DFT results

| formula | system | theory | remark | quadrupole interaction constant C_Q of the ⁷¹Ga nucleus [MHz] |
|---|---|---|---|---|
| a-InGaZnO4 (cooling rate 270 K/ps) | Ga atom (bonded to 4 O; 2.19 Å from the defect) at interstitial H (charge -1; as a hydroxyl; nearest metals Ga at 2.2 Å, In at 2.6 Å, In at 2.6 Å, Zn at 2.9 Å and In at 3.4 Å) | HSE06 on r²SCAN geometries | such values missed their lab check; a learned potential made the glass; it may ionize in a larger cell; metals trap two of the electrons, and in HSE06 such forms are almost never as stable as charge +1; the sign means little, as η is near 1 | -23.0 |